Calculations on Al diffusion along the Cu Σ5(001) twist GB (fcc) with RPBE (remark: the same calculation in r2SCAN missed its lab check) yield an E$_{m}$(Al_Cu–V_Cu) along [310] of 0.32 eV.